Relaxed structures from a DFT study of AlH3(N(CH3)3) adsorbed on Al-terminated θ-CuAl2(001) precovered with 1.1 iPr-amd per nm²

They can include metastable forms and reference structures, such as a clean host or a free molecule. Learned potentials proposed many of the starting structures, and made any amorphous part.

A slab (Al81C19Cu30H46N5), relaxed in rev-vdW-DF2 with the first 60 atoms held:
181
Lattice="13.5152 0 0 0 13.5152 0 0 0 32.5" pbc="T T F"
Al 2.275 0.068 6
Al 5.474 0.428 6
Al 13.447 2.275 6
Al 3.131 2.635 6
Al 7.681 2.771 6
Al 10.88 3.131 6
Al 5.338 4.978 6
Al 8.537 5.338 6
Al 13.087 5.474 6
Al 2.771 5.834 6
Al 10.744 7.681 6
Al 0.428 8.041 6
Al 4.978 8.177 6
Al 8.177 8.537 6
Al 2.635 10.384 6
Al 5.834 10.744 6
Al 10.384 10.88 6
Al 0.068 11.24 6
Al 8.041 13.087 6
Al 11.24 13.447 6
Cu 0 0 7.218
Cu 9.461 1.352 7.218
Cu 5.406 2.703 7.218
Cu 1.352 4.055 7.218
Cu 10.812 5.406 7.218
Cu 6.758 6.758 7.218
Cu 2.703 8.109 7.218
Cu 12.164 9.461 7.218
Cu 8.109 10.812 7.218
Cu 4.055 12.164 7.218
Al 3.987 0.924 8.435
Al 7.186 1.284 8.435
Al 11.736 1.419 8.435
Al 1.419 1.779 8.435
Al 9.393 3.627 8.435
Al 12.591 3.987 8.435
Al 3.627 4.122 8.435
Al 6.826 4.482 8.435
Al 1.284 6.33 8.435
Al 4.482 6.69 8.435
Al 9.033 6.826 8.435
Al 12.232 7.186 8.435
Al 6.69 9.033 8.435
Al 9.889 9.393 8.435
Al 0.924 9.529 8.435
Al 4.122 9.889 8.435
Al 12.096 11.736 8.435
Al 1.779 12.096 8.435
Al 6.33 12.232 8.435
Al 9.529 12.591 8.435
Cu 0 0 9.653
Cu 9.461 1.352 9.653
Cu 5.406 2.703 9.653
Cu 1.352 4.055 9.653
Cu 10.812 5.406 9.653
Cu 6.758 6.758 9.653
Cu 2.703 8.109 9.653
Cu 12.164 9.461 9.653
Cu 8.109 10.812 9.653
Cu 4.055 12.164 9.653
Al 2.253 0.071 10.843
Al 5.506 0.426 10.784
Al 3.113 2.591 10.777
Al 7.679 2.754 10.84
Al 10.919 3.105 10.774
Al 5.303 4.982 10.805
Al 8.53 5.308 10.786
Al 13.112 5.515 10.806
Al 2.768 5.823 10.822
Al 10.732 7.706 10.809
Al 4.98 8.211 10.812
Al 8.189 8.547 10.811
Al 2.594 10.414 10.763
Al 5.836 10.754 10.815
Al 10.381 10.92 10.781
Al 0.059 11.27 10.826
Al 8.042 13.1 10.841
Al 11.219 13.439 10.77
Al 13.467 2.253 10.856
Al 0.432 8.08 10.868
Cu 13.504 0.004 12.132
Cu 9.42 1.358 12.107
Cu 5.463 2.687 12.147
Cu 10.826 5.441 12.107
Cu 6.741 6.787 12.121
Cu 2.684 8.135 12.139
Cu 3.997 12.179 12.125
Cu 1.337 3.989 12.166
Cu 12.178 9.527 12.156
Cu 8.136 10.875 12.152
Al 3.879 1.004 12.982
Al 12.507 3.874 12.992
Al 6.93 4.504 13.004
Al 1.032 9.865 13.014
Al 4.175 9.891 13.039
Al 11.78 11.873 13.009
Al 6.31 12.387 12.986
Al 11.665 1.372 13.097
Al 9.416 3.653 13.058
Al 3.627 4.098 13.083
Al 1.244 6.324 13.095
Al 4.436 6.613 13.064
Al 9.037 6.869 13.069
Al 12.288 7.212 13.082
Al 6.667 9.083 13.085
Al 9.879 9.357 13.055
Al 7.25 1.377 13.365
Al 1.315 1.76 13.39
Al 1.814 12.436 13.427
Al 9.24 12.806 13.454
H 6.426 3.13 15.115
H 0.22 3.371 15.156
H 2.87 11.066 15.159
H 9.738 11.17 15.209
N 7.468 1.389 15.312
N 1.082 1.531 15.33
N 1.936 12.873 15.33
N 8.774 12.966 15.355
H 4.586 12.574 15.937
C 1.46 0.427 15.995
C 8.052 0.387 15.994
C 6.769 2.522 15.977
C 0.534 2.738 16.01
H 2.45 3.762 16.044
C 2.591 11.722 16.01
H 4.828 1.543 16.07
H 8.582 3.702 16.142
C 9.366 11.788 16.054
H 7.469 10.73 16.168
H 11.334 12.678 16.198
H 12.079 1.854 16.278
H 0.706 10.695 16.343
C 5.467 2.173 16.709
C 1.601 3.579 16.723
C 3.935 12.063 16.665
C 12.763 2.529 16.818
C 7.7 3.46 16.755
C 8.379 10.863 16.775
C 10.632 12.13 16.847
H 4.917 3.106 16.91
H 12.25 3.498 16.924
H 8.849 9.875 16.888
C 1.667 10.845 16.859
H 7.171 4.402 16.966
H 1.171 4.558 16.991
H 2.138 9.856 16.978
H 4.436 11.128 16.963
H 11.125 11.206 17.185
C 1.3 0.349 17.496
C 7.815 0.262 17.482
H 1.992 3.116 17.641
H 3.851 12.699 17.559
H 6.902 13.184 17.649
H 5.614 1.66 17.669
H 8.05 3.055 17.715
H 10.442 12.747 17.736
H 0.331 13.394 17.731
H 12.929 2.127 17.825
H 8.088 11.206 17.776
H 1.463 11.247 17.86
H 7.669 1.233 17.952
H 1.32 1.331 17.968
H 2.072 13.251 17.962
H 8.64 13.275 17.988
H 0.841 8.411 18.852
H 12.33 10.213 19.322
H 2.221 9.332 19.513
C 1.516 8.515 19.712
H 2.071 7.572 19.859
H 12.603 7.644 20.324
H 0.932 11.619 20.364
Al 13.208 10.611 20.611
N 0.723 8.844 20.921
C 13.271 7.753 21.189
H 0.289 6.804 21.368
H 2.301 9.856 21.897
H 12.438 10.74 22.017
H 12.673 8.01 22.072
C 1.626 9.011 22.085
H 2.219 8.094 22.248
H 1.027 9.226 22.978

A slab (Al81C19Cu30H46N5), relaxed in rev-vdW-DF2 with the first 60 atoms held:
181
Lattice="13.5152 0 0 0 13.5152 0 0 0 32.5" pbc="T T F"
Al 2.275 0.068 6
Al 5.474 0.428 6
Al 13.447 2.275 6
Al 3.131 2.635 6
Al 7.681 2.771 6
Al 10.88 3.131 6
Al 5.338 4.978 6
Al 8.537 5.338 6
Al 13.087 5.474 6
Al 2.771 5.834 6
Al 10.744 7.681 6
Al 0.428 8.041 6
Al 4.978 8.177 6
Al 8.177 8.537 6
Al 2.635 10.384 6
Al 5.834 10.744 6
Al 10.384 10.88 6
Al 0.068 11.24 6
Al 8.041 13.087 6
Al 11.24 13.447 6
Cu 0 0 7.218
Cu 9.461 1.352 7.218
Cu 5.406 2.703 7.218
Cu 1.352 4.055 7.218
Cu 10.812 5.406 7.218
Cu 6.758 6.758 7.218
Cu 2.703 8.109 7.218
Cu 12.164 9.461 7.218
Cu 8.109 10.812 7.218
Cu 4.055 12.164 7.218
Al 3.987 0.924 8.435
Al 7.186 1.284 8.435
Al 11.736 1.419 8.435
Al 1.419 1.779 8.435
Al 9.393 3.627 8.435
Al 12.591 3.987 8.435
Al 3.627 4.122 8.435
Al 6.826 4.482 8.435
Al 1.284 6.33 8.435
Al 4.482 6.69 8.435
Al 9.033 6.826 8.435
Al 12.232 7.186 8.435
Al 6.69 9.033 8.435
Al 9.889 9.393 8.435
Al 0.924 9.529 8.435
Al 4.122 9.889 8.435
Al 12.096 11.736 8.435
Al 1.779 12.096 8.435
Al 6.33 12.232 8.435
Al 9.529 12.591 8.435
Cu 0 0 9.653
Cu 9.461 1.352 9.653
Cu 5.406 2.703 9.653
Cu 1.352 4.055 9.653
Cu 10.812 5.406 9.653
Cu 6.758 6.758 9.653
Cu 2.703 8.109 9.653
Cu 12.164 9.461 9.653
Cu 8.109 10.812 9.653
Cu 4.055 12.164 9.653
Al 2.252 0.067 10.847
Al 5.506 0.426 10.783
Al 3.113 2.588 10.779
Al 7.68 2.751 10.842
Al 10.921 3.105 10.771
Al 5.306 4.981 10.808
Al 8.531 5.307 10.785
Al 13.112 5.514 10.804
Al 2.77 5.822 10.822
Al 10.731 7.706 10.808
Al 4.98 8.21 10.812
Al 8.189 8.546 10.811
Al 2.595 10.413 10.765
Al 5.835 10.753 10.816
Al 10.38 10.919 10.781
Al 0.059 11.269 10.824
Al 8.041 13.099 10.841
Al 11.22 13.438 10.769
Al 13.47 2.251 10.856
Al 0.432 8.079 10.866
Cu 13.505 0.001 12.134
Cu 9.423 1.354 12.106
Cu 5.466 2.686 12.149
Cu 10.826 5.44 12.104
Cu 6.744 6.784 12.122
Cu 2.683 8.135 12.138
Cu 3.997 12.176 12.129
Cu 1.338 3.989 12.166
Cu 12.178 9.525 12.155
Cu 8.134 10.873 12.151
Al 3.885 1.001 12.984
Al 12.508 3.877 12.989
Al 6.94 4.5 13.004
Al 1.03 9.866 13.015
Al 4.172 9.89 13.042
Al 11.781 11.87 13.007
Al 6.311 12.388 12.986
Al 11.667 1.374 13.092
Al 9.426 3.647 13.058
Al 3.63 4.104 13.081
Al 1.243 6.324 13.092
Al 4.438 6.618 13.065
Al 9.039 6.867 13.07
Al 12.287 7.211 13.08
Al 6.666 9.081 13.083
Al 9.878 9.357 13.054
Al 7.256 1.373 13.368
Al 1.319 1.758 13.384
Al 1.815 12.435 13.438
Al 9.243 12.799 13.452
H 6.421 3.113 15.117
H 0.208 3.361 15.139
H 2.789 11.02 15.198
H 9.739 11.161 15.207
N 7.482 1.384 15.314
N 1.093 1.533 15.324
N 1.929 12.866 15.344
N 8.795 12.966 15.356
H 4.58 12.511 15.855
C 1.479 0.437 15.999
C 8.078 0.39 15.997
C 6.769 2.509 15.979
C 0.524 2.733 15.996
C 2.572 11.714 16.038
H 4.845 1.499 16.065
H 8.569 3.707 16.148
H 2.421 3.786 16.052
C 9.386 11.788 16.054
H 12.051 1.88 16.181
H 7.465 10.782 16.232
H 11.372 12.649 16.166
H 0.671 10.761 16.483
C 3.953 12.03 16.623
C 5.47 2.139 16.708
C 1.562 3.604 16.717
C 12.746 2.491 16.78
C 7.687 3.459 16.758
C 8.403 10.878 16.802
C 10.667 12.121 16.829
H 4.903 3.062 16.908
H 8.846 9.874 16.883
H 4.445 11.089 16.917
H 12.254 3.461 16.962
H 7.146 4.397 16.961
H 1.111 4.581 16.954
C 1.656 10.894 16.956
H 2.098 9.894 17.095
H 11.148 11.187 17.159
C 7.861 0.272 17.488
C 1.376 0.399 17.506
H 3.929 12.685 17.507
H 5.624 1.625 17.666
H 12.892 1.995 17.747
H 8.036 3.06 17.721
H 1.944 3.172 17.654
H 10.499 12.749 17.715
H 6.972 13.163 17.67
H 8.166 11.218 17.818
H 0.431 13.434 17.803
H 1.393 1.396 17.946
H 7.685 1.241 17.952
H 1.511 11.335 17.95
H 2.189 13.338 17.951
H 8.71 13.327 17.994
H 11.697 3.482 19.59
H 10.478 0.997 19.741
H 13.348 3.062 20.121
C 12.394 3.503 20.437
H 13.039 0.369 20.491
H 12.557 4.546 20.755
Al 11.538 0.759 20.932
H 9.844 3.269 21.12
N 11.833 2.704 21.552
C 10.534 3.28 21.973
H 10.975 0.108 22.29
H 10.668 4.316 22.326
H 0.214 2.265 22.373
C 12.777 2.706 22.694
H 10.113 2.668 22.78
H 12.949 3.736 23.049
H 12.358 2.1 23.507

A slab (Al80C16Cu30H34N4), relaxed in rev-vdW-DF2 with the first 60 atoms held:
164
Lattice="13.5152 0 0 0 13.5152 0 0 0 27.5" pbc="T T F"
Al 2.275 0.068 6
Al 5.474 0.428 6
Al 13.447 2.275 6
Al 3.131 2.635 6
Al 7.681 2.771 6
Al 10.88 3.131 6
Al 5.338 4.978 6
Al 8.537 5.338 6
Al 13.087 5.474 6
Al 2.771 5.834 6
Al 10.744 7.681 6
Al 0.428 8.041 6
Al 4.978 8.177 6
Al 8.177 8.537 6
Al 2.635 10.384 6
Al 5.834 10.744 6
Al 10.384 10.88 6
Al 0.068 11.24 6
Al 8.041 13.087 6
Al 11.24 13.447 6
Cu 0 0 7.218
Cu 9.461 1.352 7.218
Cu 5.406 2.703 7.218
Cu 1.352 4.055 7.218
Cu 10.812 5.406 7.218
Cu 6.758 6.758 7.218
Cu 2.703 8.109 7.218
Cu 12.164 9.461 7.218
Cu 8.109 10.812 7.218
Cu 4.055 12.164 7.218
Al 3.987 0.924 8.435
Al 7.186 1.284 8.435
Al 11.736 1.419 8.435
Al 1.419 1.779 8.435
Al 9.393 3.627 8.435
Al 12.591 3.987 8.435
Al 3.627 4.122 8.435
Al 6.826 4.482 8.435
Al 1.284 6.33 8.435
Al 4.482 6.69 8.435
Al 9.033 6.826 8.435
Al 12.232 7.186 8.435
Al 6.69 9.033 8.435
Al 9.889 9.393 8.435
Al 0.924 9.529 8.435
Al 4.122 9.889 8.435
Al 12.096 11.736 8.435
Al 1.779 12.096 8.435
Al 6.33 12.232 8.435
Al 9.529 12.591 8.435
Cu 0 0 9.653
Cu 9.461 1.352 9.653
Cu 5.406 2.703 9.653
Cu 1.352 4.055 9.653
Cu 10.812 5.406 9.653
Cu 6.758 6.758 9.653
Cu 2.703 8.109 9.653
Cu 12.164 9.461 9.653
Cu 8.109 10.812 9.653
Cu 4.055 12.164 9.653
Al 2.26 0.116 10.787
Al 5.494 0.443 10.819
Al 3.124 2.632 10.786
Al 7.682 2.742 10.845
Al 10.941 3.118 10.761
Al 5.336 4.963 10.827
Al 8.548 5.295 10.793
Al 13.099 5.455 10.847
Al 2.81 5.813 10.793
Al 10.723 7.691 10.8
Al 0.424 8.021 10.776
Al 4.995 8.21 10.81
Al 8.189 8.537 10.81
Al 2.595 10.405 10.794
Al 5.832 10.757 10.812
Al 10.377 10.936 10.774
Al 8.039 13.102 10.83
Al 11.229 13.46 10.785
Al 13.468 2.285 10.865
Al 0.041 11.27 10.865
Cu 9.443 1.338 12.113
Cu 1.347 4.058 12.125
Cu 6.765 6.763 12.13
Cu 2.74 8.13 12.107
Cu 12.144 9.539 12.132
Cu 8.119 10.862 12.132
Cu 4.027 12.221 12.125
Cu 13.506 0.042 12.159
Cu 5.451 2.661 12.178
Cu 10.895 5.405 12.151
Al 3.683 1.047 13.016
Al 11.724 1.58 13.007
Al 6.986 4.462 13.005
Al 1.299 6.375 13.03
Al 12.341 7.248 12.995
Al 9.855 9.338 13.031
Al 11.755 11.893 13.013
Al 1.746 12.042 13.05
Al 6.33 12.41 12.982
Al 9.495 3.621 13.08
Al 3.621 4.091 13.115
Al 4.46 6.592 13.058
Al 9.061 6.834 13.08
Al 6.644 9.071 13.067
Al 0.935 9.543 13.082
Al 4.161 9.926 13.075
Al 7.29 1.392 13.393
Al 1.15 1.965 13.447
Al 12.681 4.091 13.39
Al 9.224 12.766 13.451
H 1.096 0.121 15.107
H 9.144 10.881 15.073
H 6.411 3.061 15.189
H 12.137 5.975 15.161
N 7.543 1.372 15.342
N 0.603 2.089 15.331
N 13.027 4.15 15.324
N 8.695 12.855 15.338
H 0.911 6.391 15.946
C 8.08 0.334 16.003
C 0.903 0.781 15.98
C 6.863 2.502 16.033
C 0.023 3.104 15.993
H 8.563 3.836 15.954
C 12.51 5.366 16.008
C 8.961 11.524 15.961
H 12.312 0.269 16.122
H 6.838 11.047 16.077
H 11.101 11.795 16.147
H 3.009 1.213 16.16
H 10.604 4.418 16.439
H 5.15 1.246 16.498
C 7.761 10.865 16.649
C 13.241 0.111 16.693
C 7.821 3.496 16.691
C 0.083 6.229 16.654
H 7.925 9.776 16.675
H 13.426 12.541 16.738
C 2.214 0.76 16.768
C 10.263 11.436 16.761
C 5.668 2.12 16.917
H 4.953 2.958 16.932
C 11.274 5.161 16.894
H 13.177 7.216 16.905
H 7.258 4.381 17.028
H 10.722 6.112 16.963
H 10.459 10.382 17.016
H 2.498 13.232 16.98
C 7.956 0.254 17.508
C 13.394 3.035 17.496
H 8.357 3.088 17.56
H 0.502 5.802 17.575
H 13.086 0.461 17.722
H 2.168 1.296 17.728
H 7.607 11.198 17.684
H 10.251 12.011 17.698
H 12.389 2.667 17.757
H 6.973 13.368 17.793
H 0.615 2.368 17.944
H 11.509 4.84 17.917
H 8.725 13.126 17.936
H 8.051 1.244 17.961
H 5.941 1.9 17.958
H 13.51 4.021 17.95
